{"formula": "β-cadmium diphosphide", "sg": "P43212, tetragonal", "xc": "r2SCAN", "specific heat at constant volume at 298 K [J/(g K)]": 0.376}
{"formula": "LaSF", "sg": "P63/mmc", "xc": "r2SCAN", "specific heat at constant volume at 298 K [J/(g K)]": 0.360}
{"formula": "SrGaF5", "sg": "C2/c, monoclinic", "xc": "r2SCAN", "specific heat at constant volume at 298 K [J/(g K)]": 0.590}
{"formula": "KSn4(PO4)3", "sg": "R3c, rhombohedral", "xc": "r2SCAN", "specific heat at constant volume at 298 K [J/(g K)]": 0.440}
{"formula": "Pr2Be2GeO7", "sg": "P-421m, tetragonal", "xc": "r2SCAN", "specific heat at constant volume at 298 K [J/(g K)]": 0.431}
{"formula": "AgCoS2", "sg": "R-3m", "xc": "r2SCAN", "specific heat at constant volume at 298 K [J/(g K)]": 0.376}
{"formula": "ZnInGaO4 (IGZO)", "sg": "Cmcm, orthorhombic", "xc": "r2SCAN", "specific heat at constant volume at 298 K [J/(g K)]": 0.431}
{"formula": "ScInS3", "sg": "Cmc21", "xc": "r²SCAN+rVV10", "specific heat at constant volume at 298 K [J/(g K)]": 0.441}
{"formula": "KScO2", "sg": "R-3m, rhombohedral", "xc": "r2SCAN", "specific heat at constant volume at 298 K [J/(g K)]": 0.707}
{"formula": "SrCaMgSbP", "sg": "Cmc21, orthorhombic", "xc": "r²SCAN+rVV10", "specific heat at constant volume at 298 K [J/(g K)]": 0.384}
{"formula": "Ti2Sn3O10", "sg": "Cmm2", "xc": "r2SCAN", "specific heat at constant volume at 298 K [J/(g K)]": 0.454}
{"formula": "NaSmSe2", "sg": "R-3m, rhombohedral", "xc": "r²SCAN+rVV10", "specific heat at constant volume at 298 K [J/(g K)]": 0.291}
{"formula": "NaLi2Sb", "sg": "Fm-3m, cubic", "xc": "r2SCAN", "specific heat at constant volume at 298 K [J/(g K)]": 0.573}
{"formula": "α-copper divanadate", "xc": "r2SCAN", "specific heat at constant volume at 298 K [J/(g K)]": 0.595}
{"formula": "BaTiGe2O7", "sg": "C2, monoclinic", "xc": "r2SCAN", "specific heat at constant volume at 298 K [J/(g K)]": 0.464}
{"formula": "Al2CTe", "sg": "I-42d, tetragonal", "xc": "r2SCAN", "specific heat at constant volume at 298 K [J/(g K)]": 0.406}
{"formula": "SnSO4 (tin(II) sulfate)", "sg": "P-1, triclinic", "xc": "r²SCAN+rVV10", "specific heat at constant volume at 298 K [J/(g K)]": 0.473}
{"formula": "LiSbS2", "sg": "C2/c, monoclinic", "xc": "r2SCAN", "specific heat at constant volume at 298 K [J/(g K)]": 0.485}
{"formula": "RbCdPO4", "sg": "P21/m, monoclinic", "xc": "r2SCAN", "specific heat at constant volume at 298 K [J/(g K)]": 0.437}
{"formula": "Ca3Al2(SeO3)6", "sg": "R-3c, rhombohedral", "xc": "r2SCAN", "specific heat at constant volume at 298 K [J/(g K)]": 0.571}
{"formula": "K2Li14Pb3O14", "sg": "Immm, orthorhombic", "xc": "r2SCAN", "specific heat at constant volume at 298 K [J/(g K)]": 0.611}
{"formula": "BaTb2NiO5", "sg": "Immm, orthorhombic", "xc": "r²SCAN+U", "specific heat at constant volume at 298 K [J/(g K)]": 0.317}
{"formula": "BiAlO3", "sg": "Pcca, orthorhombic", "xc": "r2SCAN", "specific heat at constant volume at 298 K [J/(g K)]": 0.328}
{"formula": "HgCd2Te3", "sg": "Cmc21", "xc": "r²SCAN+rVV10", "specific heat at constant volume at 298 K [J/(g K)]": 0.181}
{"formula": "CsAgO", "sg": "I4/mmm, tetragonal", "xc": "r²SCAN+rVV10", "specific heat at constant volume at 298 K [J/(g K)]": 0.264}
{"formula": "Ba3CrO6", "sg": "Cmc21, orthorhombic", "xc": "r2SCAN", "specific heat at constant volume at 298 K [J/(g K)]": 0.362}
{"formula": "LiUN2", "sg": "I41/amd, tetragonal", "xc": "r2SCAN", "specific heat at constant volume at 298 K [J/(g K)]": 0.296}
{"formula": "Na5Eu4Si4O16F", "sg": "I-4, tetragonal", "xc": "r2SCAN", "specific heat at constant volume at 298 K [J/(g K)]": 0.507}
{"formula": "Cs3In2Cl9", "sg": "R-3c, rhombohedral", "xc": "r²SCAN+rVV10", "specific heat at constant volume at 298 K [J/(g K)]": 0.352}
{"formula": "LiSrBO3", "sg": "P21/c", "xc": "r2SCAN", "specific heat at constant volume at 298 K [J/(g K)]": 0.661}
{"formula": "Ca3Te2Se", "sg": "Immm, orthorhombic", "xc": "r²SCAN+rVV10", "specific heat at constant volume at 298 K [J/(g K)]": 0.317}
{"formula": "ordered Mg0.5Hg0.5Se", "sg": "P3m1, trigonal", "xc": "r²SCAN+rVV10", "specific heat at constant volume at 298 K [J/(g K)]": 0.247}